Calculated properties

## HgFeAl4Se8 (mercury iron aluminum selenide) (F-43m), +2.25% biaxial strain in the (001) plane, other dimensions held
DFT-PBEsol results
average distance from each atom to its closest neighbor: 2.537 Å
distance from mercury to the closest atom in its first coordination shell: 2.616 Å
longest Hg–neighbour distance in the first coordination sphere: 2.616 Å

## Fe-Pt compound Fe5Pt3 (Im-3m), on the lattice of Fe5Ni3
DFT-PBE results
average distance from each atom to its closest neighbor: 2.477 Å
⟨d_NN⟩ (Pt site, 8-fold coordination): 2.477 Å

## Mn-Fe compound MnFe2 (P-3m1), -3% biaxial strain in the (0001) plane, other dimensions held
DFT-PBEsol results
average distance from each atom to its closest neighbor: 2.335 Å
distance from manganese to the closest atom in its first coordination shell: 2.333 Å
longest Mn–neighbour distance in the first coordination sphere: 2.418 Å

## Ge3Si3N8 (Pm), +1.5% biaxial strain in the (100) plane, other dimensions held
DFT-PBEsol results
average distance from each atom to its closest neighbor: 1.779 Å
distance from germanium to the closest atom in its first coordination shell: 1.831 Å
longest Ge–neighbour distance in the first coordination sphere: 1.888 Å

## NiClI, sheet, -1.2% biaxial strain in its plane
DFT-PBEsol results
average distance from each atom to its closest neighbor: 2.483 Å
geometric thickness (center to center of the outermost atoms): 2.798 Å
distance from chlorine to the closest atom in its first coordination shell: 2.410 Å
longest Cl–neighbour distance in the first coordination sphere: 2.410 Å

## aluminum chloride (AlCl3) (C2/m), +2% biaxial strain in the (001) plane, other dimensions held
PBE+D3(BJ) results
average distance from each atom to its closest neighbor: 2.344 Å
distance from chlorine to the closest atom in its first coordination shell: 2.344 Å
longest Cl–neighbour distance in the first coordination sphere: 2.345 Å

## scandium nitride (ScN) (P63mc), on the lattice of InN
DFT-PBE results
average distance from each atom to its closest neighbor: 2.174 Å
⟨d_NN⟩ (Sc site, 4-fold coordination): 2.188 Å

## anti-Ruddlesden-Popper Ca4P2O, +2.25% shear strain between [001] and [110]
DFT-PBEsol results
average distance from each atom to its closest neighbor: 2.507 Å
distance from calcium to the closest atom in its first coordination shell: 2.229 Å
longest Ca–neighbour distance in the first coordination sphere: 2.845 Å

## halite (sodium chloride), on the lattice of AgCl
DFT-PBEsol results
average distance from each atom to its closest neighbor: 2.722 Å
⟨d_NN⟩ (Na site, 6-fold coordination): 2.722 Å

## Mn-Fe-Co compound MnFeCo2 (P2/m), +2.4% biaxial strain in the (010) plane, other dimensions held
DFT-PBEsol results
average distance from each atom to its closest neighbor: 2.426 Å
distance from iron to the closest atom in its first coordination shell: 2.420 Å
longest Fe–neighbour distance in the first coordination sphere: 2.489 Å

## D019 Ti3Ga (P63/mmc), +4.5% shear strain between [11-20] and [0001]
DFT-PBEsol results
average distance from each atom to its closest neighbor: 2.753 Å
distance from titanium to the closest atom in its first coordination shell: 2.746 Å
longest Ti–neighbour distance in the first coordination sphere: 2.911 Å

## ordered GaP0.5Sb0.5 (R3m), on the lattice of In2PSb
DFT-PBEsol results
average distance from each atom to its closest neighbor: 2.586 Å
⟨d_NN⟩ (Ga site, 4-fold coordination): 2.687 Å

## Ta-Ag compound TaAg3 (Pm-3m), on the lattice of TaIr3
DFT-PBE results
average distance from each atom to its closest neighbor: 2.775 Å
⟨d_NN⟩ (Ag site, 12-fold coordination): 2.775 Å

## HfSSe (P3m1), +2.4% shear strain between [11-20] and [1-100]
PBE+D3(BJ) results
average distance from each atom to its closest neighbor: 2.589 Å
distance from hafnium to the closest atom in its first coordination shell: 2.532 Å
longest Hf–neighbour distance in the first coordination sphere: 2.684 Å

## Sr2MgOsO6 (Fm-3m), +4.5% shear strain between [110] and [001]
DFT-PBEsol results
average distance from each atom to its closest neighbor: 2.089 Å
distance from magnesium to the closest atom in its first coordination shell: 2.015 Å
longest Mg–neighbour distance in the first coordination sphere: 2.016 Å

## Be3Ti (R-3m), +2.4% uniaxial strain along [11-20], other dimensions held
DFT-PBEsol results
average distance from each atom to its closest neighbor: 2.260 Å
distance from beryllium to the closest atom in its first coordination shell: 2.137 Å
longest Be–neighbour distance in the first coordination sphere: 2.292 Å

## SnGe2N4 (P21/m), -1.5% biaxial strain in the (100) plane, other dimensions held
DFT-r2SCAN results
average distance from each atom to its closest neighbor: 1.849 Å
distance from nitrogen to the closest atom in its first coordination shell: 1.817 Å
longest N–neighbour distance in the first coordination sphere: 2.037 Å

## Ag-Au-Sn compound Ag5AuSn2 (Pmm2), on the lattice of Ag5CuSn2
DFT-r2SCAN results
average distance from each atom to its closest neighbor: 2.896 Å
⟨d_NN⟩ (Au site, 12-fold coordination): 2.951 Å

## CaTiB4C4 (P4/m), -3% biaxial strain in the (001) plane, other dimensions held
DFT-PBEsol results
average distance from each atom to its closest neighbor: 1.669 Å
distance from carbon to the closest atom in its first coordination shell: 1.458 Å
longest C–neighbour distance in the first coordination sphere: 1.570 Å

## Pt-Cu-Al compound Pt2CuAl5 (Pm), on the lattice of Ni2CuAl5
DFT-PBEsol results
average distance from each atom to its closest neighbor: 2.521 Å
⟨d_NN⟩ (Pt site, 13-fold coordination): 2.721 Å

## Ru8CuAl7 (I4/mmm), +1.5% biaxial strain in the (001) plane, other dimensions held
DFT-r2SCAN results
average distance from each atom to its closest neighbor: 2.593 Å
distance from aluminum to the closest atom in its first coordination shell: 2.602 Å
longest Al–neighbour distance in the first coordination sphere: 2.624 Å

## YSc2InN4 (yttrium scandium indium nitride) (P2/m), +1% uniaxial strain along [001], other dimensions held
DFT-PBE results
average distance from each atom to its closest neighbor: 2.307 Å
distance from indium to the closest atom in its first coordination shell: 2.377 Å
longest In–neighbour distance in the first coordination sphere: 2.445 Å

## Ni4SiGe3 (Pm), +3.6% shear strain between [001] and [100]
DFT (LDA) results
average distance from each atom to its closest neighbor: 2.289 Å
distance from germanium to the closest atom in its first coordination shell: 2.269 Å
longest Ge–neighbour distance in the first coordination sphere: 2.807 Å

## Zr2FeB2 (zirconium iron boride) (P4/mbm), +2.4% shear strain between [001] and [100]
DFT-PBE results
average distance from each atom to its closest neighbor: 2.213 Å
distance from zirconium to the closest atom in its first coordination shell: 2.475 Å
longest Zr–neighbour distance in the first coordination sphere: 2.531 Å